DFT results

## supported Ru_4 cluster on bare GaN(10-10), lowest-energy 3D or upright configuration
r2SCAN+rVV10 results
remark: its magnetic state differs between methods
net Hirshfeld spin moment on the cluster: 7.9 μB

## gallium aluminum arsenide (Ga<sub>7</sub>AlAs<sub>8</sub>) (F-43m, #216), Sb<sub>Al</sub>, ordered alloy
HSE06 hybrid DFT results
distance from the Sb atom to its nearest neighbour, As (charge +2): 2.59 Å
displacement of the Sb atom from the lattice site (charge +2): 0.03 Å
distance from the Sb atom to its nearest neighbour, As (charge 0): 2.67 Å
displacement of the Sb atom from the lattice site (charge 0): 0.50 Å

## a-In-Ga-O (cation ratio In:Ga = 2:1), O atom (neighbours Ga at 1.85 Å (which has 5 O), Ga at 1.96 Å (5 O), In at 2.08 Å (5 O)), quenched structure 5, no defects
HSE06 ΔSCF on r2SCAN geometries results
remark: not checked against measurements; a learned potential made the glass
core-level O 1s binding-energy shift (relative to its element's mean in the defect-free film): 0.14 eV

## single Zr atom on S-deficient freestanding monolayer 1T-SnS<sub>2</sub>, with a closest pair of S atoms removed from the top and bottom surfaces
RPBE on r2SCAN+rVV10 geometries results
remark: not checked against measurements; a trap on the path costs more to leave
barrier to pass through the sheet from where it lands: 1.34 eV